DFT results

| formula | symmetry | system | functional | remark | result |
|---|---|---|---|---|---|
| H/Si(110) surface, H-covered everywhere but the reaction site | - | reaction Ge2H6(g) → GeH3* + GeH3* (dissociative adsorption) at two bonded surface atoms (bare Si and bare Si), in-plane supercell area 1.25 nm² | HSE06-D3(BJ)//r2SCAN+rVV10 with a ωB97M-V cluster correction | not checked against measurements | pre-reaction adsorption energy, negative when bound -0.59 eV |
| slab model of the orthorhombic Pca21 Hf₀.₅Zr₀.₅O₂ (001) surface (free-standing, 6 cation layers) | - | polar axis c, Hf and Zr in alternate planes, with 2 × (OH⁻ added on the positive face and H⁺ added on the negative face) per 26 Å² cell, faces named by its polarization as cut | r2SCAN on r2SCAN+rVV10 geometries | not checked against measurements | ΔE_bulk of the parent phase relative to the m-phase (P21/c) 55.3 meV per cation |
| gas-phase reaction RhI3 → RhI2 + I | - | - | r2SCAN-D4//PBE0-D3(BJ) | not checked against measurements; a ground state's spin is unsure | BDE_298 176.5 kJ/mol |
| free-standing TiO₂(100) thin film (rutile, P42/mnm, 10 cation layers) | - | clean slab | r2SCAN+rVV10 | not checked against measurements | effective CN in cation plane 7, counted from the surface of higher vacuum energy 5.9; effective CN in cation plane 8, counted from the surface of higher vacuum energy 5.9; effective CN in cation plane 9, counted from the surface of higher vacuum energy 5.7; effective CN in cation plane 10, counted from the surface of higher vacuum energy 4.5 |
| amorphous multicomponent oxide with In, Ga and Zn cations in a mole ratio of 1:3:2 | - | Ga atom (bonded to 4 O; 3.11 Å from the defect) at an O vacancy (charge 0; the missing O was bonded to 1 In, 1 Ga and 1 Zn; nearest metals Zn at 1.5 Å, Ga at 1.6 Å, In at 2.5 Å, Ga at 3.1 Å and Ga at 3.1 Å) | DFT-r2SCAN | such values missed their lab check; a learned potential made the glass | ⁷¹Ga quadrupolar coupling constant C_Q 16.4 MHz; asymmetry η_Q of the quadrupole coupling tensor 0.60 |
| Cu3Au-type Ir₃Ti | - | no grain boundaries, completely diffuse surface scattering, orientation average | RPBE + a Boltzmann size-effect model | not checked against measurements; its bulk resistivity comes from a calculation that missed its lab check | thin-film resistivity at 295 K and 5 nm thickness 21.7 uOhm cm; thin-film resistivity at 295 K and 10 nm thickness 17.6 uOhm cm; thin-film resistivity at 295 K and 20 nm thickness 15.5 uOhm cm; thin-film resistivity at 295 K and 50 nm thickness 14.2 uOhm cm |
| W(110) (clean surface) | - | reaction [C2H3O2]* + HfCpCl3 → Cl* + [C2H3O2]Hf(C5H5)Cl2* (HfCpCl3 = trichloro(cyclopentadienyl)hafnium) at a full inhibitor layer of acetic acid (bound by AcOH → C2H3O2* + ½ H2; 7.4 per nm²), less one molecule per cell,, in-plane cell area 1.48 nm² | optB88-vdW//r2SCAN+rVV10 | not checked against measurements; a product has no bond to the surface, and might desorb | ΔE_rxn (separated reactants → adsorbed products) 0.10 eV |
| CaSn | Cmcm | r2SCAN-optimized geometry with lattice parameters c < a < b | r2SCAN with spin–orbit coupling | - | product of bulk resistivity and electron mean free path for current along a, with constant mean free path 30.8 ×10⁻¹⁶ Ω m²; (ρ₀λ)_b, constant mean free path 46.8 ×10⁻¹⁶ Ω m²; product of bulk resistivity and electron mean free path for current along c, with constant mean free path 25.0 ×10⁻¹⁶ Ω m²; ρλ product (constant mean free path, from the direction-averaged conductivity) 32.0 ×10⁻¹⁶ Ω m² |
| the reaction CH3CH2CHC* → CH3CHCHC* + H* on Ru(0001) | - | - | optB88-vdW//rev-vdW-DF2 | the same calculation in rev-vdW-DF2 missed its lab check | intrinsic activation energy of the surface step, from the adsorbed reactant 0.79 eV |
| one Re atom on free-standing monolayer 1T-SnS2 with two S vacancies, one in each face and as close as they can be | - | where it lands | r2SCAN+rVV10 | - | q_Bader(Re) 0.45 e; Hirshfeld moment on Re 0.58 μ_B; total magnetisation 1 μ_B; nearest-neighbour Re–S distance 2.21 Å; nearest-neighbour Re–Sn distance 2.54 Å |
| H interstitial at the Σ5 (210)/[001] symmetric tilt GB in NiSi₂ (fluorite structure) | - | areal solute density 1/1.30 nm⁻² | DFT-PBEsol | not checked against measurements | minimum segregation energy over all sites, referenced to an interstitial site in bulk NiSi₂ (negative = attractive) -1.14 eV |
| non-crystalline InGaZnO₄ | - | In atom (with a share of the trapped electrons; neighbours O at 2.08, 2.12 and 2.30 Å; nearest metal Zn at 2.50 Å; 2.98 Å from the defect) at an O vacancy holding one H (charge -1; as H on metal; the missing O was bonded to 1 In and 3 Zn; nearest metals Zn at 1.7 Å, Zn at 1.9 Å, Zn at 2.6 Å, In at 3.1 Å and Ga at 3.3 Å) | HSE06 ΔSCF on r2SCAN geometries | not checked against measurements; a learned potential made the glass; metals trap two of the electrons, and in HSE06 such forms are almost never as stable as charge +1; without the cell's charged background, about 0.2 eV higher per unit of positive charge | In 3d XPS binding energy shift vs. the mean over In atoms in the defect-free film -0.15 eV |
| H₃PO₄ + V(O)(OH)₂(OV(O)(OH)₂) → V(O)(OH)₂(OP(O)(OH)₂) + V(O)(OH)₃ (aqueous phase) | - | undissociated solutes at 1 mol L⁻¹ in pure water, no explicit solvent molecules | ωB97M-V/C-PCM//B3LYP-D4 | checked against only a few measurements | Gibbs free energy change for the reaction at 25 °C 7.9 kJ/mol |
| gaseous AlF3(SMe2) | - | name: (dimethyl sulfide)trifluoroaluminium | binary-encounter-Bethe (BEB) theory on Hartree-Fock orbitals with an ωB97M-V threshold | not checked against measurements | total ionisation cross section σ_ion for 12 eV electrons 0.113 Å²; total ionisation cross section σ_ion for 15 eV electrons 0.553 Å²; total ionisation cross section σ_ion for 20 eV electrons 2.58 Å²; total ionisation cross section σ_ion for 30 eV electrons 6.87 Å²; total ionisation cross section σ_ion for 50 eV electrons 11.1 Å²; total ionisation cross section σ_ion for 70 eV electrons 12.5 Å² |
| isolated neutral Zr–Rh diatomic system | - | lowest state identified, negative values mean the rhodium end is negative | scalar-relativistic r2SCAN | - | dipole at 0.3 Å internuclear separation 0.59 D; dipole at 0.35 Å internuclear separation 3.15 D; dipole at 0.4 Å internuclear separation 0.78 D; dipole at 0.45 Å internuclear separation 0.42 D; dipole at 0.5 Å internuclear separation -2.58 D; dipole at 0.6 Å internuclear separation -3.98 D |
| amorphous multicomponent oxide with In, Ga and Zn cations in a mole ratio of 5:1:3 | - | O atom (of a hydroxyl; neighbours In at 2.17 Å (which has 6 O), In at 2.24 Å (6 O), In at 2.34 Å (6 O); H at 0.973 Å; 0.97 Å from the defect) at an O vacancy holding two H (charge +2; as one H on metal and a hydroxyl; the missing O was bonded to 3 In and 1 Zn; nearest metals In at 2.0 Å, In at 2.5 Å, In at 2.6 Å, Zn at 2.6 Å and In at 3.6 Å) | HSE06 ΔSCF on r2SCAN geometries | a learned potential made the glass; without the cell's charged background, about 0.2 eV higher per unit of positive charge | O 1s XPS binding energy shift vs. the mean over O atoms in the defect-free film 1.68 eV |
| polar orthorhombic (Pca21) Hf₀.₅Zr₀.₅O₂ with La on 6.25% of the cation sites and compensating vacancies on 1.56% of the O sites | - | relaxed lattice parameters and positions (zero stress), one Hf₁₅Zr₁₅La₂O₆₃ SQS, no configurational averaging | r2SCAN+rVV10 | not checked against measurements | calculated electronic band gap (counting any defect levels) 3.94 eV |
| the gas-phase dissociation InMeEt⁻ → InEt + CH3⁻ | - | - | ωB97M-V//ωB97X-D3(BJ) | not checked against measurements | ΔE_diss(0 K) 2.38 eV |
| the gas-phase ligand exchange ScCl3 + AlH3 → ScHCl2 + AlH2Cl | - | - | ωB97M-V//ωB97X-D3(BJ) | not checked against measurements | enthalpy change of the reaction at 298 K 51.3 kJ/mol; molar Gibbs energy change on reaction at 100 °C and a pressure of 1 bar 41.6 kJ/mol; molar Gibbs energy change on reaction at 200 °C and a pressure of 1 bar 38.5 kJ/mol; molar Gibbs energy change on reaction at 300 °C and a pressure of 1 bar 35.2 kJ/mol; molar Gibbs energy change on reaction at 400 °C and a pressure of 1 bar 31.9 kJ/mol |
| gas-phase dissociative electron attachment e⁻ + BCl2(OMe) → BCl(OMe)⁻ + Cl | - | - | B2GP-PLYP-D3(BJ)//ωB97X-D3(BJ) | not checked against measurements | thermodynamic threshold energy at 0 K 4.27 eV |
| AlIr | Pm3̄m | point defect Pᵢ, energetically preferred site, P with 2 Al and 4 Ir neighbors, PH₃ as the P source, H₂ released | RPBE on rescaled r2SCAN geometries | not checked against measurements; the real crystal is probably full of vacancies, unlike this ideal one; the small cell strains the interstitial, raising its energy | heat of solution without zero-point correction 6.15 eV; E_sol incl. r2SCAN ZPE 6.01 eV |
| Ni2Ga | P63/mmc | r2SCAN structure | HSE06 + Boltzmann transport with a constant mean free path | the same calculation in r2SCAN missed its lab check; the lattice has imaginary phonons at 295 K in one or more functionals; so anisotropic that a polycrystal's value can lie far from the mean | apparent Hall density at T = 295 K based on the magnitude of the average R_H 20.8 ×10²² cm⁻³; Hall mobility at 295 K divided by the mean free path in nm 0.254 cm²/(V s) |
| amorphous SiO₂ surface with an OH density of 4.1 nm⁻² | - | reaction [C6H14Si]H* + RuO4 → [C6H14Si]ORuO2(OH)* at a full inhibitor layer of butyl(dimethylamino)dimethylsilane (bound by SiMe2(nBu)(NMe2) + H* → SiC6H15* + C2H7N; 2.1 per nm²), less one molecule per cell,, 1.45 nm² surface unit cell, gas-phase pressure of 10 Pa | transition-state theory on r2SCAN+rVV10 | not checked against measurements; one patch of a glass that a learned potential made; the slab has a lower form; with estimated vibrations | Arrhenius activation energy referenced to the adsorbed state at 250 °C 1.02 eV; log10 of the frequency factor for reaction of the adsorbed molecule in s⁻¹ at 250 °C 12.1; log10 of the forward rate constant from the adsorbed state (s⁻¹) at 250 °C 2.2; log10 of the reverse rate constant in s⁻¹ at 250 °C -2.3; log10 γ (γ = reaction probability per collision) at 250 °C -9.0 |
| adsorbate-free Ag(111) surface | - | ordered monolayer of the thiol C6H5F9S (R-SH → RS* + ½ H2, R = 1H,1H,2H,2H-perfluorohexyl), 1-molecule cell, 3.47 molecules/nm² | r2SCAN+rVV10 on rev-vdW-DF2 geometries | not checked against measurements | surface work function prior to functionalisation 4.51 eV |
| breakdown of Rh(CH₂CHCH₂)₂ already adsorbed on rhodium (111) into Rh(CH₂CHCH₂)* and CH₂CHCH₂* | - | - | RPBE//rev-vdW-DF2 | - | intrinsic activation energy of the surface step, from the adsorbed reactant 0.25 eV |
| N₂OSi₂ | Cmc2₁ | Hᵢ–N_O, Q = -1, S = 1/2, point group ~Cs | PBEsol on HSE06 geometries | this charge is never the stable one | sum of H atomic spin populations 0.09 electrons; sum of N atomic spin populations 0.30 electrons; sum of O atomic spin populations 0.10 electrons; sum of Si atomic spin populations 0.51 electrons |
| a-GaZnO (Ga:Zn = 1:2) | - | O atom (bonded to 1 Ga and 3 Zn; to 1 Ga and 2 Zn without the defect; 3.07 Å from the defect) at an O vacancy (charge +2; the missing O was bonded to 2 Ga and 2 Zn; nearest metals Ga at 2.1 Å, Zn at 2.4 Å, Zn at 2.8 Å, Ga at 3.0 Å and Zn at 3.4 Å) | HSE06 on r2SCAN geometries | such values missed their lab check; a learned potential made the glass; includes a lasting rearrangement of the glass | ¹⁷O QCC (C_Q) 1.49 MHz |
| Si-C hydrolysis step in acidic wet etching of low-k OSG (modeled by the Si(CH₃)₂(OH)-CH₃ cluster) with aqueous H₃O⁺ | - | 3 extra explicit H2O, [etchant] = 1 M, dissociative mechanism | ωB97M-V/SMD//B3LYP-D4 | this method missed its lab check; no saddle was found, so a constrained structure stands in for it; probably too high, as the hydronium must stay beside the bond | electronic energy of the third transition state relative to the separated reactants (Si-O forms and H transfer) 78.0 kJ/mol |
| isolated neutral As–Sb diatomic system | - | pair energy minus the sum of the isolated-atom energies, lowest state found | scalar-relativistic ωB97M-V | not checked against measurements | pair potential V(r) at r = 1.3 Å 50.46 eV; pair potential V(r) at r = 1.4 Å 32.39 eV; pair potential V(r) at r = 1.5 Å 20.12 eV; pair potential V(r) at r = 1.6 Å 11.72 eV; pair potential V(r) at r = 1.8 Å 2.205 eV; pair potential V(r) at r = 2 Å -1.745 eV |
| amorphous Ta2O5 with 4.7 OH per nm² | - | reaction [C6H5N]H* + Hf(NMe2)4 → [C6H5N]Hf(NMe2)3* + HNMe2 (Hf(NMe2)4 = tetrakis(dimethylamido)hafnium) at a full inhibitor layer of aniline (bound by aniline + OH* → C6H6N* + H2O; 3.9 per nm²), less one molecule per cell,, 1.27 nm² cell, gas at 10 Pa | transition-state theory on rev-vdW-DF2//r2SCAN+rVV10 | not checked against measurements; from a constrained structure, not a true saddle; one patch of a glass that a learned potential made; the slab has a lower form; the true top may be higher; with estimated vibrations | log10 of the net rate per site in s⁻¹ at 150 °C, ignoring competing reactions -10.3; log10 of the net rate per site in s⁻¹ at 250 °C, ignoring competing reactions -9.6; log10 of the net rate per site in s⁻¹ at 350 °C, ignoring competing reactions -9.1 |
| glassy AlN | - | one H2 molecule, min.-energy site, 1 cell, d(center–nearest atom) = 1.98 Å in pristine glass, min. contact d(H···Al) = 1.95 Å | r2SCAN on r2SCAN+rVV10 geometries | not checked against measurements; a learned potential made the glass; for the intact gas, which may also react with the glass | E(host + dissolved gas) − E(host) − E(free gas) 0.77 eV |
| the Cu adatom on fcc Cu(331) | - | ideal cut | PBEsol + transition-state theory with r2SCAN vibrations | the same calculation in r2SCAN missed its lab check | log10 of the in-plane defect diffusivity perpendicular to [1̄10] in cm²/s at 300 °C -8.2; log10 of the surface diffusivity δD_s perpendicular to [1̄10] in cm³/s at 100 °C -24.7; log10 of the surface diffusivity δD_s perpendicular to [1̄10] in cm³/s at 300 °C -19.0; log10 of the surface diffusivity δD_s perpendicular to [1̄10] in cm³/s at 400 °C -17.5 |